Simulation summary

HSE predicts that Ge2SeCl2 (R3m, no. 160) has a smallest vertical energy difference, up to 5 eV, between the electron band and the next band near the conduction band edge in HSE06 of 0.73 eV and a HSE06-calculated limited DOS effective mass of electrons of 0.44 m₀. HSE gives CuAu-I Ga0.5Al0.5As a smallest vertical energy difference, up to 5 eV, between the electron band and the next band near the conduction band edge in HSE06 of 0.10 eV. HSE gives Cd2GaF7 (Pnma, no. 62) (carriers: electrons) a smallest vertical energy difference, up to 5 eV, between the electron band and the next band near the conduction band edge in HSE06 of 1.86 eV. HSE predicts that Li2ZnTe2 (Fdd2, no. 43) (carriers: both) has a smallest vertical energy difference, up to 5 eV, between the electron band and the next band near the conduction band edge in HSE06 of 0.38 eV, a HSE06 hole effective mass along the lightest direction of 0.50 m₀, a m_h* in the heaviest direction (HSE06) of 0.84 m₀, an assured hole density-of-states effective mass (HSE06) of 0.64 m₀, a hole Fermi surface complexity factor (HSE06) of 1.0 and an assured hole Fermi surface complexity factor (HSE06) of 1.0. HSE gives HgPt3S4 (P21/c) (carriers: electrons) a smallest vertical energy difference, up to 5 eV, between the electron band and the next band near the conduction band edge in HSE06 of 0.04 eV and a HSE06-calculated limited DOS effective mass of electrons of 1.43 m₀. HSE predicts that indium(III) selenide (Cmc2_1, no. 36) (carriers: electrons) has a smallest vertical energy difference, up to 5 eV, between the electron band and the next band near the conduction band edge in HSE06 of 0.47 eV and a HSE06-calculated limited DOS effective mass of electrons of 0.29 m₀. HSE predicts that ordered GaSb0.25As0.75 (P-43m, no. 215) has a smallest vertical energy difference, up to 5 eV, between the electron band and the next band near the conduction band edge in HSE06 of 1.00 eV. HSE predicts that GaAl2Si2As3 (P6_3mc, no. 186) has a smallest vertical energy difference, up to 5 eV, between the electron band and the next band near the conduction band edge in HSE06 of 0.00 eV and a HSE06-calculated limited DOS effective mass of electrons of 1.59 m₀.